hydrogen interstitial close to the amorphous ZrO2/amorphous SiO2 interface, 1.3 Å into the amorphous SiO2 from interface 1, bonded to 1 O at charge +1, bonded to 1 Si at charge -1, Fermi level at the VBM of amorphous ZrO2, against H2 molecules; hybrid DFT (HSE06) (remark: one site in one model; not checked against measurements); E_form(q = +1) -3.36 eV
Ta(N(CH3)2)3(NH) adsorbed on N-terminated ε-TaN(10-11); rev-vdW-DF2 (remark: this method missed its lab check); reaction energy to form it from solid tantalum and gaseous CH4, NH3 and H2 -0.01 eV
Zn(Me-amd) adsorbed on Rh(111), Me-amd: N,N'-dimethylacetamidinate; r²SCAN+rVV10//rev-vdW-DF2 (remark: the same calculation in rev-vdW-DF2 missed its lab check; the slab's lower magnetic state isn't used); reaction energy to form it from solid zinc and gaseous CH4, NH3 and H2 3.01 eV
CH3CH2CHC adsorbed on Si-terminated ZrSi2(021) (axes c < a < b); optB88-vdW//rev-vdW-DF2 (remark: the same calculation in rev-vdW-DF2 missed its lab check); ΔE_f [CH4(g)/H2(g) reference] 3.11 eV
Ru/Si-terminated CsCl-structured RuSi(110) with adsorbed cyclo[CH(SiCl)CHCHCHCH]; optB88-vdW//rev-vdW-DF2 (remark: the same calculation in rev-vdW-DF2 missed its lab check); formation energy w.r.t. HCl(g) + SiH4(g) + CH4(g) + H2(g) 3.27 eV
single F-for-O substitution in an amorphous oxide with cation composition In:Ga:Zn = 2:2:1, at an O site originally bonded to Ga at 1.79 Å, In at 2.10 Å, In at 2.12 Å, Fermi level at the conduction band minimum, against ½F2 and ½O2; HSE06 (relaxed in HSE06) (remark: a learned potential made the glass; not checked against measurements; one site in one model); E_form, charge state +1 -0.52 eV; E_form, charge state -1 0.62 eV
Si-terminated PtSi(011) with adsorbed cyclo[CH2CH2CHCHCH2CHCHCH] (axes b < a < c); rev-vdW-DF2 (remark: this method missed its lab check; the surface itself rearranges); ΔE_f [CH4(g)/H2(g) reference] 6.45 eV
Ni(CH3CH(CH3)NC(CH3)NC(CH3)CH3) adsorbed on Ni-terminated δ-Ni2Si(100) (axes b < a < c); RPBE//rev-vdW-DF2 (remark: the same calculation in rev-vdW-DF2 missed its lab check); reaction energy to form it from solid nickel and gaseous CH4, NH3 and H2 8.50 eV
atomic O on Br-precovered Mo(110) (3.6 Br/nm²), 1.12 nm² cell; r²SCAN+rVV10//rev-vdW-DF2 (remark: the same calculation in rev-vdW-DF2 missed its lab check on clean surfaces); ΔE_f [H2O(g)/H2(g) reference] -1.82 eV; change in adsorption energy relative to the clean surface (positive = weaker binding) 0.09 eV
Ni(CH2CHCH2)(CH2CHCH) adsorbed on Si-terminated NiSi2(111); r²SCAN+rVV10//rev-vdW-DF2 (remark: the same calculation in rev-vdW-DF2 missed its lab check); ΔE_f (vs. Ni(s), CH4(g), H2(g)) 5.30 eV
N_O defect in a-In-Zn-O (In/Zn = 2/1), at an O site originally bonded to Zn at 1.94 Å, Zn at 2.03 Å, In at 2.19 Å, In at 2.20 Å, Fermi level at the conduction band minimum, against ½N2 and ½O2; DFT (r2SCAN) (remark: a learned potential made the glass; not checked against measurements, and a related check on crystals missed; one site in one model); E_form, charge state +1 5.04 eV
B2 on the γ-TiAl(110) surface terminated by Al; RPBE//rev-vdW-DF2 (remark: the same calculation in rev-vdW-DF2 missed its lab check); ΔE_f [BH3(g)/H2(g) reference] -1.27 eV
O vacancy near the interface of a-HfO2 on ML MoS2, 4.2 Å into the amorphous HfO2 from interface 1, at a site bonded to 3 Hf, Fermi level at the VBM of monolayer MoS2, against O2 molecules; HSE06+D3(BJ) (remark: one site in one model; a lower structure may be missing; not checked against measurements); E_form(q = +2) 0.76 eV
interstitial N2 molecule in amorphous In-Ga-Zn oxide (In:Ga:Zn = 2:1:1), at a site beside a void where it rests at charge 0 as an N2 molecule, with N bonded to Zn at 2.24 Å, and N bonded to no metal, Fermi level at the conduction band minimum, against N2 gas; DD-PBE0 (remark: a learned potential made the glass; not checked against measurements; without dispersion; one site in one model); E_form, charge state 0 1.58 eV
CHCHCH surface species on an WSi2(112) slab (tetragonal, Si-terminated); rev-vdW-DF2 (remark: this method missed its lab check); ΔE_f [CH4(g)/H2(g) reference] 3.05 eV
nitrogen incorporated in place of oxygen in the amorphous InGaZnO4 network, at an O site originally bonded to Ga at 1.92 Å, Zn at 2.00 Å, Ga at 2.11 Å, In at 2.25 Å, Fermi level at the conduction band minimum, against ½N2 and ½O2; DFT (r2SCAN) (remark: a learned potential made the glass; not checked against measurements, and a related check on crystals missed; one site in one model); E_form, charge state +1 5.66 eV; E_form, charge state -1 4.02 eV
an O vacancy near the interface of monoclinic HfO2(001) on amorphous SiO2, 0.2 Å into the monoclinic HfO2 from interface 1, at a site bonded to 2 Hf + 1 Si, Fermi level at the VBM of monoclinic HfO2, against O2 molecules; DFT (r2SCAN) (remark: one site in one model; the defect moves or rebonds away from this site; not checked against measurements); E_form(q = +2) -0.99 eV
interstitial O2 molecule in amorphous In-Ga-Zn oxide (In:Ga:Zn = 5:1:3), at a site beside a void where it rests at charge 0 as a triplet O2 molecule, with O bonded to Zn at 2.47 Å, In at 2.64 Å, and O bonded to Zn at 2.40 Å, Fermi level at the conduction band minimum, against O2 gas; DD-PBE0 (remark: a learned potential made the glass; not checked against measurements, and a related check on crystals missed; without dispersion; one site in one model); E_form, charge state 0 1.85 eV; E_form, charge state -2 -0.17 eV
NH on Mo/N-terminated β-Mo2N(001); RPBE//rev-vdW-DF2 (remark: the same calculation in rev-vdW-DF2 missed its lab check); ΔE_f [NH3(g)/H2(g) reference] -0.29 eV
SiHF(ads) on TiSi2(111) (C54 phase, Si termination) with a precoverage of 17.6 Si/nm², 1.36 nm² cell; rev-vdW-DF2 (remark: this method missed its lab check on clean surfaces; the surface itself rearranges; the layer rearranges into a lower form than its reference; the layer has a lower arrangement that the search missed; the search may have missed a lower arrangement of the layer); formation energy w.r.t. HF(g) + SiH4(g) + H2(g) -2.09 eV; change in adsorption energy relative to the clean surface (positive = weaker binding) -0.51 eV
CH3CC adsorbed on the Cu (111) facet; r²SCAN+rVV10//rev-vdW-DF2 (remark: the same calculation in rev-vdW-DF2 missed its lab check); ΔE_f [CH4(g)/H2(g) reference] 4.34 eV
Al/Sc-terminated Al3Sc(111) with adsorbed Sc(CH3)Cl2; RPBE//rev-vdW-DF2 (remark: the same calculation in rev-vdW-DF2 missed its lab check); reaction energy to form it from solid scandium and gaseous CH4, HCl and H2 -3.56 eV
SiHCl surface species on an MoSi2(112) slab (tetragonal, Si-terminated); optB88-vdW//rev-vdW-DF2 (remark: the same calculation in rev-vdW-DF2 missed its lab check); formation energy w.r.t. SiH4(g) + HCl(g) + H2(g) -1.46 eV
V_O defect in the interface region of a-HfO2 on a-In3GaZn2O8, 0.4 Å into the amorphous HfO2 from interface 1, at a site bonded to 2 Hf + 1 In + 1 Zn, Fermi level at the VBM of amorphous In3GaZn2O8, against O2 molecules; HISS (remark: one site in one model; not checked against measurements); E_form(q = +1) 2.08 eV; E_form(q = 0) 4.26 eV
cyclo[CCH(O)CH2CH2CCHCH2CH](ads) on Ir(111); rev-vdW-DF2 (remark: this method missed its lab check); formation energy w.r.t. H2O(g) + CH4(g) + H2(g) 6.59 eV
CHCCHCHC adsorbed on the Ru (10-11) facet; RPBE//rev-vdW-DF2 (remark: the same calculation in rev-vdW-DF2 missed its lab check); ΔE_f [CH4(g)/H2(g) reference] 5.61 eV
CH2N adsorbed on the Ni (111) facet; r²SCAN+rVV10//rev-vdW-DF2 (remark: the same calculation in rev-vdW-DF2 missed its lab check); formation energy w.r.t. CH4(g) + NH3(g) + H2(g) 1.19 eV
Ir(cyclo[CH2CH2CHCHCH2CHCHCH])(EtCp) adsorbed on Al/Ir-terminated IrAl(110); rev-vdW-DF2 (remark: this method missed its lab check); ΔE_f (vs. Ir(s), CH4(g), H2(g)) 13.54 eV
fluorine incorporated in place of oxygen in the amorphous Ga2O3 network, at an O site originally bonded to Ga at 1.86 Å, Ga at 1.86 Å, Ga at 1.91 Å, Fermi level at the conduction band minimum, against ½F2 and ½O2; HISS (remark: a learned potential made the glass; not checked against measurements; one site in one model); E_form, charge state +1 1.34 eV
Si vacancy near the Si4O5N2/Si(001) interface, 1.8 Å into the Si from interface 2, at a site bonded to 4 Si, Fermi level at the VBM of Si, against Si; HISS (remark: one site in one model; not checked against measurements); E_form(q = +2) 3.56 eV
single Cl-for-O substitution in an amorphous oxide with cation composition In:Ga:Zn = 1:4:1, at an O site originally bonded to Ga at 1.91 Å, Zn at 1.92 Å, In at 2.44 Å, Fermi level at the conduction band minimum, against ½Cl2 and ½O2; DD-PBE0 (remark: a learned potential made the glass; not checked against measurements; one site in one model; includes a lasting rearrangement of the glass); E_form, charge state -1 3.05 eV
CHCHCCHCHCHC adsorbed on Pt(111); r²SCAN+rVV10//rev-vdW-DF2 (remark: the same calculation in rev-vdW-DF2 missed its lab check); ΔE_f [CH4(g)/H2(g) reference] 7.15 eV